DFT results

## Tl2ReCl6 in Fm-3m
GGA-PBEsol results
remark: not the ground state
largest on-site spin moment: 1.874 μ_B

## wolframite-type magnesium tungstate in P2/c, Mg-site Y, on 1 of 4 sublattice sites
HSE results
remark: doubtful: differences from other cells or methods may come from unequal k-meshes, smearings or other settings
largest on-site spin moment: 0.425 μ_B

## (010) TiVO4 surface in Imm2, 3.8 Å slab
SOGGA results
remark: doubtful
largest on-site spin moment: 0.564 μ_B

## RbCl (rubidium chloride) in R3m, Cl-site S (site 2 of 2), 25% S doping
rMGGAC results
remark: doubtful: differences from other cells or methods may come from unequal k-meshes, smearings or other settings
largest on-site spin moment: 0.501 μ_B